| compound | space group | case | functional | remark | result |
|---|---|---|---|---|---|
| corundum-type V2O3 | R-3c | Cl substituting for O, 1 in 24 | r2SCAN meta-GGA | doubtful: the cells may be in different spin or electronic states, so their differences needn't come from the stated change | ΔE_sub 3.89 eV |
| Y3PdIn5 | P31m | In_i× center, 27-atom cell | GGA-PBEsol | doubtful: a label or description may not fit the structure that was computed | mean density of states in a window of roughly ±0.4 eV centred on EF 0.416 states/eV per atom |
| ordered ZnSe0.4Te0.6(100) surface | Imm2 | 8.3 Å film | HSE06 hybrid DFT | - | calculated band-gap energy 2.73 eV |
| β-Y2NCl3 | - | - | GGA-PBEsol | - | direction-averaged hole mass mh (harmonic mean) 2.410 m_0 |
| ordered Ba0.5Sr0.5O2 | Cmmm | - | DFT-LDA | doubtful: it includes the strain energy of another functional's geometry | mixing energy relative to BaO2 and SrO2 in the I4/mmm structure 29.91 meV per atom |
| Mg6Cd2Zn4Te3S9 | Pm | - | TM | doubtful: it includes the strain energy of another functional's geometry | mixing energy relative to Mg3CdZn2S6 and Mg3CdZn2Te6 in the R3m structure 68.05 meV per atom |
| Ag3Cu7(101) surface | P4/mmm | 11.2 Å film | vdW-DF2 | doubtful | mean density of states in a window of roughly ±0.2 eV centred on EF 0.255 states/eV per atom |
| MgNi3 | P-4m2 | neutral Ni vacancy (16-fold site), 24-atom cell | r2SCAN meta-GGA | - | mean density of states in a window of roughly ±0.4 eV centred on EF 0.983 states/eV per atom |
| SrIr2Si2 | I4/mmm | - | HSE06 hybrid DFT | doubtful: it includes the strain energy of another functional's geometry | heat of formation -0.99 eV/atom |
| TiCu4ZnAl2 | P4/mmm | Au substituting for Zn, 1 in 4 | r2SCAN+SOC | - | mean density of states in a window of roughly ±0.4 eV centred on EF 0.403 states/eV per atom |
| Au6In5Bi | R32 | - | GGA-PBEsol | - | cell volume per atom 22.4 Å3/atom |
| Sc4RhCu2Ga | R-3m | (10-10) surface, 5.3 Å film | r2SCAN+D3(BJ) | - | workfunction 3.40 eV |
| LiCaBi(100) surface | Pnma | 7.7 Å film | vdW-DF-C09 | - | ionisation energy 3.26 eV |
| B3AlNAs2P | Amm2 | - | MACE-MPA-0 (machine-learned potential) | - | polycrystalline shear wave velocity 3.844 km s⁻¹; θD from elastic constants 545.9 K |
| CaIrPtSi2 | P4/nmm | (100) surface, 6.1 Å film | HSE06 hybrid DFT | doubtful | workfunction 4.09 eV |
| Ga5Sb3Se3 | Pmm2 | - | r2SCAN meta-GGA | - | K0 38 GPa |